DFT results

| formula | system | method | remark | shortest Rh-Rh bond length at the adsorbate/surface interface [Å] | shortest C–Rh bond length between adsorbate and surface [Å] | shortest H–Rh bond length between adsorbate and surface [Å] | maximum Rh-C bond length within the adsorbate [Å] | maximum C-O bond length within the adsorbate [Å] |
|---|---|---|---|---|---|---|---|---|
| RhH(CO)₄ on Rh(111) with 6.0 preadsorbed NH per nm² | simulation cell of 1.01 nm² in the surface plane | rev-vdW-DF2 | a bond is so stretched that an adsorbate may be little more than its pieces; the layer rearranges into a higher form than its reference, and a lower one may exist; an adsorbed state may be short-lived; it may split as it lands | 2.71 | 1.99 | 1.78 | 2.08 | 1.19 |